When orthorhombic TaPt₂ [Cmcm, No. 63] (temperature: 300 K) is calculated with r²SCAN (remark: metallic, and in good metals electrons carry most of the heat; the lattice part leaves out scattering by electrons, so may be too high), the electronic heat conductivity λe at room temperature by the Wiedemann–Franz–Lorenz law is 32 W m⁻¹ K⁻¹, the lattice thermal conductivity κL in the a direction is 2.8 W m⁻¹ K⁻¹, the lattice thermal conductivity along the b axis is 2.7 W m⁻¹ K⁻¹ and the lattice thermal conductivity along the c axis is 2.8 W m⁻¹ K⁻¹. When BaSr3Bi2O [I4mm] (at 600 K) is calculated with r²SCAN+rVV10, the phonon frequency at which cumulative κ_lat reaches 50% of the total is 39 cm^-1 and the phonon frequency at which cumulative κ_lat reaches 90% of the total is 117 cm^-1. We ran r²SCAN+U on orthorhombic La₂FeSbO₇ [Imma, No. 74] and found that its phonon cutoff frequency is 721 cm^-1, its average phonon frequency ⟨ω⟩ is 325 cm^-1, its Debye temperature ΘD based on the mean phonon frequency ⟨ω⟩ is 623 K, its maximum phonon gap width Δω_max is 0 cm^-1, its vibrational energy at 0 K is 60.4 meV per atom and its isochoric specific heat capacity (298 K) is 0.385 J/g·K. We ran r²SCAN on hexagonal LaAgO₂ [P6₃/mmc, No. 194] (temperature: 600 K) and found that its κL is 4.7 W m⁻¹ K⁻¹, its isotopically pure κph is 4.7 W m⁻¹ K⁻¹, its lattice contribution to the thermal conductivity with 100 nm grains is 3.3 W m⁻¹ K⁻¹, its phonon thermal diffusivity is 2.3 mm²/s, its CV per unit volume is 2.05 MJ/(m³ K) and its heat-capacity-weighted phonon–phonon linewidth in per cent of frequency is 5.8. We ran r²SCAN with spin–orbit coupling on tetragonal BaPd₂P₂ [P4/mmm, No. 123] (remark: The undoped crystal's own electrons and holes change the coefficient by 10 μV/K or more up to 10²¹ per cm³ at 300 K, up to 10²¹ at 600 K and up to 10²¹ at 900 K, and the second set's often at heavier doping and lower temperature too. Those values, of which some even have their sign reversed, hang on the overlap, and on giving electrons and holes the same relaxation time. r2SCAN can close a real gap) and found that its thermoelectric power of the undoped crystal parallel to the a axis at room temperature is -1 μV/K, its thermoelectric power of the undoped crystal parallel to the a axis at 600 K is -3 μV/K, its thermoelectric power of the undoped crystal parallel to the a axis at 900 K is -6 μV/K, its Seebeck coefficient Sc of the undoped material at room temperature is -1 μV/K, its Seebeck coefficient Sc of the undoped material at 600 K is -7 μV/K and its Seebeck coefficient Sc of the undoped material at 900 K is -11 μV/K. When tetragonal Cu₂GaBS₄ [I4̄, No. 82] is calculated with r²SCAN (remark: signs depend on the cell's orientation), the r51 (ionic) is -0.11 pm/V, the r13 (ionic) is -0.23 pm/V, the r41 (ionic) is 0.75 pm/V and the r63 (ionic) is 0.10 pm/V. We ran HSE06 with spin–orbit coupling on conduction electrons in double perovskite Ca₂ScTaO₆ and found that its Seebeck coefficient α for a doping density of 1e+18/cm³ at 900 K is -731 μV/K, its Seebeck coefficient α for a doping density of 1e+19/cm³ at 900 K is -534 μV/K, its Seebeck coefficient α for a doping density of 1e+20/cm³ at 900 K is -342 μV/K and its Seebeck coefficient α for a doping density of 1e+21/cm³ at 900 K is -175 μV/K. When orthorhombic HgP₂ [Pna2₁, No. 33] is calculated with r²SCAN, the max. thickness-shear k² is 0.1 %, the maximum effective transverse piezoelectric stress constant of a clamped thin film is 0.24 C/m² and the maximum energy harvesting figure of merit is 0.5 GPa. When p-type carriers in trigonal YSiTe₃ [P3̄1m, No. 162] is calculated with HSE06 with spin–orbit coupling, the maximum S²σ/τ at room temperature is 7.6 ×10¹⁰ W/(m K² s), the maximum S²σ/τ at 600 K is 22 ×10¹⁰ W/(m K² s) and the maximum S²σ/τ at 900 K is 33 ×10¹⁰ W/(m K² s). We ran r²SCAN on monoclinic GaRuO₄ [P2₁/c, No. 14] and found that its rms atomic displacement of gallium per Cartesian direction at 298 K is 0.064 Å, its rms atomic displacement of ruthenium per Cartesian direction at 298 K is 0.050 Å and its rms atomic displacement of oxygen per Cartesian direction at 298 K is 0.070 Å. We ran r²SCAN+U on columbite-type NiV₂O₆ (temperature: 600 K) and found that its cubic-to-harmonic force ratio in percent at classical thermal displacements is 20, its percentage contribution of four-phonon processes to the scattering of heat-carrying phonons is 9 and its percent of lattice heat conduction due to interband phonon tunneling is 31. When monoclinic Cs₂Gd₆N₂Te₇ [C2/m, No. 12] (temperature: 300 K) is calculated with r²SCAN+rVV10, the κL is 1.0 W m⁻¹ K⁻¹, the isotopically pure κph is 1.0 W m⁻¹ K⁻¹, the lattice contribution to the thermal conductivity with 100 nm grains is 0.83 W m⁻¹ K⁻¹, the phonon thermal diffusivity is 0.87 mm²/s, the CV per unit volume is 1.18 MJ/(m³ K) and the heat-capacity-weighted phonon–phonon linewidth in per cent of frequency is 2.1.